DFT results

Calculations on VNi [P21/m, monoclinic] (uniaxial strain ε = -0.8% along [010]) with SevenNet-l3i5 (machine-learned potential) yield an energy relative to the unstrained cell of 0.430 meV/atom and a uniaxial stress, positive in tension of -1.510 GPa.
Calculations on Sc3In3Al2N8 [P2/m] (-1% uniaxial strain along [010]) with CAM-B3LYP yield a calculated smallest direct gap of 6.359 eV.